First-principles data

We ran PBEsol ΔSCF on r2SCAN+rVV10 geometries on a C atom (bonded to 2 H and 2 C; one of 2 alike) of intact adsorbed butanal on a-Si3N4 with 4.3 NH2/nm² and 4.3 NH/nm² (adsorption density 0.86 nm⁻²) (remark: not checked against measurements; one small patch, and a learned potential made the glass; the surface is metastable, as it has a lower form; at best metastable, as a reacted form is lower) and found that its core-level C 1s binding-energy shift (relative to C bonded to 2 H and 2 C in gaseous butanal, a mean over 2 such atoms) is -1.51 eV.
When the transition state of the gas-phase protolysis Pt(MeCp)(CH3)Cl2 + HCl → Pt(MeCp)Cl3 + CH4 (singlet path, step 1 of 2) is calculated with ωB97X-D3(BJ), the absolute frequency of the imaginary mode is 310 cm⁻¹, the bond length d_Pt–H of the additional bond between the two reacting species is 1.99 Å, the Pt–H Mayer BO (additional inter-reactant bond) is 0.15 and the net Hirshfeld charge on the first reactant moiety is 0.51 e.
When a germanium adatom on molybdenum (100) is calculated with r2SCAN+rVV10 (remark: not checked against measurements; the slab's magnetism may be an artefact), the energy of adsorption from the free atom (negative for stable adsorption) is -6.287 eV.
When a surface O atom (bonded to 2 Ga, and to Ga of the adsorbate; 0.1 Å below the adsorbate-free surface's top heavy atom) beside reacted GaEt3 (split into C4H10Ga (on O) and C2H5 (on Ga)) on bare (010) face of beta-Ga2O3 (adsorption density 0.73 nm⁻²) is calculated with HSE06 ΔSCF on r2SCAN+rVV10 geometries (remark: its lab check passed, but had no case like this; the surface is metastable, as it has a lower form; other products may be lower), the binding energy Eb of the oxygen 1s level with respect to the vacuum level of the surface without adsorbates (calibrated to one measured line) is 536.29 eV and the ΔEB(O 1s) relative to the substrate line is 0.00 eV.
When the gas-phase protolysis SiBr2(OH)2 + H2O → SiBr(OH)3 + HBr is calculated with transition-state theory with Eckart tunneling on CCSD(T)//ωB97X-D3(BJ) (remark: the same calculation in ωB97M-V missed its lab check on rates; part of the path wasn't followed, so the barrier may be higher; its basis overbinds saddles with such heavy atoms, so the barrier is probably too low), the log10(k∞/cm³ molecule⁻¹ s⁻¹) at 100 °C is -22.7, the log10(k∞/cm³ molecule⁻¹ s⁻¹) at 200 °C is -20.9, the log10(k∞/cm³ molecule⁻¹ s⁻¹) at 300 °C is -19.8 and the log10(k∞/cm³ molecule⁻¹ s⁻¹) at 400 °C is -18.9.
We ran DFT-r2SCAN on the (11-20) surface of MoC (P-6m2) (WC-type structure, 16.0 Å slab, relaxed in the 1×1 cell, cut between atomic planes 1.46 Å apart, with Mo and C outermost on both sides, for the C atom 0.08 Å below the outermost atom) and found that its vertical shift from the bulk lattice site (positive towards the vacuum) is -0.18 Å, its lateral displacement relative to the bulk-terminated position is 0.16 Å, its partial charge from Bader analysis is -1.13 e and its shortest C-Mo interatomic distance is 2.024 Å.
We ran HSE06 ΔSCF on r2SCAN geometries on a Zn atom (neighbours O at 1.92, 1.95 and 2.03 Å; H at 1.75 Å; nearest metal Zn at 2.96 Å; 1.75 Å from the defect) at an O vacancy holding one H (charge +1; as H on metal; the missing O was bonded to 4 Zn; nearest metals Zn at 1.9 Å, Zn at 2.0 Å, Zn at 2.1 Å, Zn at 2.7 Å and Zn at 3.4 Å) in amorphous In-Zn-O with In:Zn = 1:3 (remark: not checked against measurements; a learned potential made the glass; without the cell's charged background, about 0.2 eV higher per unit of positive charge) and found that its zinc 2p core-level binding energy minus its mean value in the film without defects is 0.53 eV.
When manganese on the hafnium site in hafnon (HfSiO4) (charge -1, spin 2, about C2v symmetry, nucleus: O with 1 Si at 1.61 Å, 1 Hf at 2.07 Å and 1 Mn at 2.22 Å, 2.22 Å from the atom with the most spin, mean of 2 alike) is calculated with DFT-HSE06, the ¹⁷O HFC principal value Aii (lowest in magnitude) is -6.34 MHz, the ¹⁷O principal hyperfine coupling constant (middle by magnitude) is -6.99 MHz, the ¹⁷O principal hyperfine coupling constant (largest in magnitude) is -12.5 MHz and the core-polarization contribution to the ¹⁷O isotropic hyperfine coupling constant is 1.13 MHz.
We ran DFT-r2SCAN on SiC (No. 186) (6H, (10-10)[-12-10] shear, all other stress components relaxed) and found that its Cauchy shear stress τ under 21% shear deformation is 34.7 GPa, its Cauchy shear stress τ under 24.5% shear deformation is 37.1 GPa, its Cauchy shear stress τ under 28% shear deformation is 38.2 GPa, its Cauchy shear stress τ under 31.5% shear deformation is 38.2 GPa and its Cauchy shear stress τ under 35% shear deformation is 36.9 GPa.
We ran DFT-r2SCAN on lanthanum on the hafnium site paired with interstitial hydrogen in ordered Hf0.5Zr0.5O2 (No. 7) (polar orthorhombic phase, alternating Hf/Zr (001) layers, charge state -2) (remark: such values missed their lab check) and found that its O 1s BE shift vs. defect-free bulk in the initial-state approximation (single atom 3.1 Å from the defect centre, higher-valued of 2 environments at this distance) is -0.15 eV, its initial-state ΔEB(O 1s) w.r.t. perfect crystal (avg. of 2 atoms at r = 3.3 Å from defect center, lower-valued of 2 site types at this r) is -0.46 eV, its O 1s BE shift vs. defect-free bulk in the initial-state approximation (single atom 3.3 Å from the defect centre, higher-valued of 2 environments at this distance) is -0.34 eV, its initial-state ΔBE(O 1s) vs. defect-free crystal (single atom at r = 3.4 Å from defect center) is -0.13 eV, its initial-state ΔBE(O 1s) vs. defect-free crystal (single atom at r = 3.5 Å from defect center) is -0.54 eV and its initial-state ΔBE(O 1s) vs. defect-free crystal (single atom at r = 4.3 Å from defect center) is -0.50 eV.
We ran r2SCAN with HSE06 band edges + a hydrogenic model with r2SCAN's band mass on interstitial sodium in ordered ZnSe0.25S0.75 (No. 215) (atomically ordered alloy, growth limit most favourable to defect formation, sodium chemical potential of -1.11 eV measured from the element) (remark: a lower state may be missing; not checked against measurements) and found that its formation energy at the VBM for charge state 0 is 2.66 eV.
We ran DFT-r2SCAN on iridium on the aluminum site in 2H-AlN (spin state with total moment 2 μB for defect charge 0 and 3 μB for defect charge -1) (remark: such values missed their lab check) and found that its photoluminescence linewidth at 0 K for recombination of a conduction-band electron with the defect in charge state 0 is 0.44 eV and its emission bandwidth at 0 K for hole capture by a center of charge -1 is 0.43 eV.